DFT results

tetragonal CeRbSe4 (No. 125) was studied in r2SCAN, where its D_calc equals 5.00 g/cc, its energy relative to competing phases equals 29 meV per atom and its E_coh equals 3.84 eV per atom. orthorhombic ZnNa2O2 (No. 72) was studied in r²SCAN+U, where its theoretical energy band gap equals 2.0 eV.